DFT (PBEsol) predicts that RuGe2 (ruthenium germanide) in Cmce has a mean density of states in a window of roughly ±0.4 eV centred on EF of 0.595 states/eV per atom.

r2SCAN meta-GGA predicts that Sc4SiSe2S in Pmmm has a mean density of states in a window of roughly ±0.4 eV centred on EF of 0.401 states/eV per atom and an energy difference ΔE with respect to the I4/mmm ordered configuration of 15.36 meV atom⁻¹.